DFT (r2SCAN) run on wurtzite GaAs (P63mc) finished: magnetic moment = 0.0 μ_B/atom
the study of adsorption in HSE06+D4 (starting from r2SCAN's structures) run on MgNiP2O7 (110) (C2, no. 5) finished: energy of adsorption of CO from the D4-corrected HSE06 hybrid functional = -0.71 eV
r2SCAN+rVV10 run on Si2O3S (C2/m) finished: compression modulus = 18 GPa
DFT (r2SCAN) run on Mg2Ni3Pt (R-3m) finished: average volume per atom = 14 Å3/atom